First-principles data

| formula | method | remark | ΔE of reaction with adsorbates at infinite separation [eV] |
|---|---|---|---|
| surface reaction cyclo[CH(CH2CH3)CH2CH2CH2CH2](ads) → cyclo[C(CH2CH3)CH2CH2CH2CH2](ads) + H(ads) on Rh(100) | r2SCAN+rVV10//rev-vdW-DF2 | not checked against measurements | -0.09 |